TiNaK2OF5 in I4mm / AM05 (remark: doubtful: it includes the strain energy of another functional's geometry) / enthalpy of formation -3.14 eV per atom